{"formula": "BP (F-43m) at 6.25% Ge occupancy of the P site (2.7×10²¹ Ge atoms per cm³)", "case": "regularly spaced neutral dopants, constrained to the pristine r2SCAN cell, no SO coupling", "xc": "r2SCAN meta-GGA", "remark": "the same calculation in HSE06 missed its lab check", "calculated ΔEg on doping (host-like band edges) [eV]": -0.160}
{"formula": "2H-stacked MoTe₂ (P63/mmc) in which sulfur substitutes for 2.08% of the tellurium atoms (impurity density 5.4×10²⁰ cm⁻³)", "case": "bulk layered structure, periodically repeated neutral impurities, r2SCAN+rVV10 lattice of the pure host, spin-orbit coupling not included", "xc": "LAK on r2SCAN+rVV10 geometries", "remark": "the same calculation in HSE06 missed its lab check", "calculated ΔEg on doping (host-like band edges) [eV]": -0.011}
{"formula": "Cl-substituted ZnSe (F-43m, 3.12% Cl occupancy on the Se site, 6.9×10²⁰ cm⁻³)", "case": "regularly spaced neutral dopants, constrained to the pristine r2SCAN cell, no SO coupling", "xc": "r2SCAN meta-GGA", "remark": "the same calculation in HSE06 missed its lab check", "calculated ΔEg on doping (host-like band edges) [eV]": -0.026}
{"formula": "anatase-phase TiO₂ (space group I41/amd) with 6.25% of the Ti atoms replaced by Hf (1.8×10²¹ cm⁻³)", "case": "regularly spaced neutral dopants, constrained to the pristine r2SCAN cell, no SO coupling", "xc": "r2SCAN meta-GGA", "remark": "the same calculation in HSE06 missed its lab check", "calculated ΔEg on doping (host-like band edges) [eV]": 0.053}